First-principles data

| Compound | Space group | System | Method | Remark | Result |
|---|---|---|---|---|---|
| surface-hydroxylated m-HfO2(-111) (2.3 OH_t and 2.3 OH_br per nm²) | - | surface O atom (bonded to Hf, and to Si of the adsorbate; accepting an H bond from O; level with the adsorbate-free surface's top heavy atom) beside the adsorbed product of the step O-H* + SiMe3Cl → O-SiMe3* + HCl, surface coverage 0.76 nm⁻² | r²SCAN ΔSCF on r²SCAN+rVV10 geometries | its lab check passed, but had no case like this; the product may have lower forms | core-level O 1s binding energy (from the vacuum level of the adsorbate-free surface, calibrated to one measured line) 535.19 eV; core-level O 1s binding-energy shift (relative to the substrate's own line) -0.02 eV; initial-state part of the O 1s shift (relative to the substrate's own line) -0.64 eV; final-state (screening) part of the O 1s shift (relative to the substrate's own line) 0.62 eV |
| gaseous Co(CO)2(NO)(CNMe) | - | name: dicarbonyl(methyl isocyanide)(nitrosyl)cobalt | ωB97M-V without VV10//ωB97X-D3(BJ) | not checked against measurements; spin-contaminated | mean static electronic polarizability 16.8 Å³ |
| clean copper (111) surface | - | (cyclopentadienyl)tris(dimethylamido)hafnium adsorbed on a full inhibitor layer of 1-hexyne (bound by BuCCH → C6H9* + ½ H2; 6.1 per nm²), less one molecule per cell,, 1.48 nm² periodic slab model | transition-state theory on optB88-vdW//r²SCAN+rVV10 | not checked against measurements; with estimated vibrations | log10 of the rate constant of molecular desorption in s⁻¹ (150 °C) 9.2; log10 of the rate constant of molecular desorption in s⁻¹ (250 °C) 11.1; log10 of the rate constant of molecular desorption in s⁻¹ (350 °C) 12.4 |
| AlN, layered hexagonal, buckling suppressed by constraint, B dopant on 8.33% of cation sites | - | in-plane lattice fixed to that of wurtzite (0001) at -1% biaxial strain, one Al44B4N48 special quasirandom structure | PBEsol | not checked against measurements | lattice constant a 3.039 Å; lattice constant c 4.640 Å |
| 4H-SiC | P63mc | Mn on Si's site, 4H polytype, charge -2, spin 5/2, on the hexagonal site of Si, about C3v symmetry | PBEsol on HSE06 geometries | - | net spin on all the C atoms 0.59 electrons; net spin on all the Mn atoms 3.93 electrons; net spin on all the Si atoms 0.48 electrons |
| dissociation of adsorbed CHOH into adsorbed HCO and H on Ni(111) | - | - | optB88-vdW//rev-vdW-DF2 | the same calculation in rev-vdW-DF2 missed its lab check | activation barrier from the adsorbed reactant 0.71 eV |
| bare Ru(0001) versus amorphous SiO2 with 4.1 Si-CH3 per nm² | - | initial uptake of RuO4 with no inhibitor, precursor at 10 Pa | transition-state theory on optB88-vdW//r²SCAN+rVV10 (no better than guessing on published processes) | r2SCAN+rVV10 missed its lab check on sticking probabilities; first steps on ideal surfaces, not a film's selectivity; one patch of a glass that a learned potential made; the slab may have a lower form; this approach missed its lab check on selectivity; uptake on Ru(0001) may be too high; uptake on methylated SiO2 may be too low | log10 of the uptake rate on Ru(0001) over that on methylated SiO2 (150 °C) 12.7; log10 of the uptake rate on Ru(0001) over that on methylated SiO2 (250 °C) 11.0; log10 of the uptake rate on Ru(0001) over that on methylated SiO2 (350 °C) 10.1 |
| InGaZnO4 | P2/m | Zn on Ga's site next to Zn on Ga's site, with its cations ordered, in its lowest form at each charge | DD-r²SCAN | the supercell may bias an open shell's anisotropy; not checked against measurements | slope of the formation energy with tensile biaxial strain in the (001) plane (charge +1, Fermi level at the valence band top) -52 meV/%; slope of the formation energy with tensile strain under uniaxial stress along [100] (charge +1, Fermi level at the valence band top) -4 meV/% |
| Ruddlesden-Popper Sr3Hf2O7 | - | (001) film at +2% biaxial strain, space group Cmc21, the ideal Ruddlesden-Popper cell's axes a ≤ b, single domain at 0 K and fixed strain | PBEsol | not checked against measurements; the cell is polar, so this may be a frozen ferroelectric's response | permittivity between fields of ±1 MV/cm (normal to the film) 16.7; polarization induced by 1 MV/cm (normal to the film) 1.39 μC/cm²; energy density stored at 1 MV/cm (normal to the film) 0.70 J/cm³ |
| Si | Fd-3m, no. 227 | Ni_Si at the 30° Shockley partial, Burgers vector 1/6⟨112⟩, line along ⟨110⟩, glide plane (111), core structure: glide set, with its core atoms paired along the line, one defect per 15.4 Å of line | HSE06 on r²SCAN geometries | the same calculation in r2SCAN missed its lab check | binding energy to the dislocation (positive if they attract, Fermi level at mid-gap, charge 0 at the core and -1 in the bulk) 1.18 eV; binding energy to the dislocation (positive if they attract, charge 0) 1.18 eV; binding energy to the dislocation (positive if they attract, charge -1) 1.15 eV |
| β-Si3N4 | P63/m, no. 176 | Sr_Si | DD-RSH-CAM | a charge may not be stable | zero phonon line (electron capture at charge -1) 3.84 eV; relaxation energy (electron capture at charge -1) 0.98 eV; mean phonon energy (electron capture at charge -1) 100 meV; lower bound on the Huang Rhys factor (electron capture at charge -1) 9.8; classical barrier to nonradiative capture (electron capture at charge -1) 2.06 eV; emission peak if radiative (electron capture at charge -1) 2.85 eV |
| polar orthorhombic (Pca21) Hf0.5Zr0.5O2 with Ge on 6.25% of the cation sites | - | (111) film, +1% biaxial strain, Hf15Zr15Ge2O64 SQS cell, homogeneous polarization switching with polar and spacer layers interchanged | r²SCAN+rVV10 | another path to the same state is lower | volume per cation site (at the transition state) 35.10 Å³; theoretical band gap (at the transition state) 4.66 eV |
| gas-phase dissociative electron attachment e⁻ + SiH3(dmae) → SiH3 + dmae⁻ | - | dmae: 2-dimethylaminoethoxo | r²SCAN-D4//ωB97X-D3(BJ) | not checked against measurements | thermochemical threshold energy at 0 K 2.68 eV |
| TiC | Fm-3m, no. 225 | random substitution of carbon by oxygen, 5.8 defects per 100 lattice sites, i.e. 12% of the C sublattice | PBEsol | - | shortest distance from O to the nearest O 2.86 Å; shortest distance from O to the nearest C 2.94 Å; shortest distance from O to the nearest Ti 2.03 Å; shortest distance from C to the nearest C 2.97 Å; shortest distance from C to the nearest Ti 1.96 Å; shortest distance from Ti to the nearest Ti 2.91 Å |
| reaction Hdmap* → dmap* + H* on Al-terminated θ-CuAl2(001) | - | Hdmap: 1-dimethylamino-2-propanol, dmap: 1-dimethylamino-2-propoxide | r²SCAN+rVV10//rev-vdW-DF2 | the same calculation in rev-vdW-DF2 missed its lab check | activation barrier from the adsorbed reactant 0.26 eV; energy of the transition state relative to the gas-phase reactant -1.14 eV |
| a-SiO2 | - | one Kr atom, in the ring of 8 Si and 8 O forming one cell's limiting constriction, whose centre lies 2.05 Å from the nearest atom of the undistorted network, shortest contact 2.69 Å for Kr···O | transition-state theory on r²SCAN+rVV10 | not checked against measurements; a learned potential made the glass; uncertain by an order of magnitude or more | log10 of the permeability in mol/(m s Pa) (that cell's, dilute gas, 200 °C) -31.9; log10 of the permeability in mol/(m s Pa) (that cell's, dilute gas, 400 °C) -26.7; log10 of the permeability in mol/(m s Pa) (that cell's, dilute gas, 900 °C) -21.4 |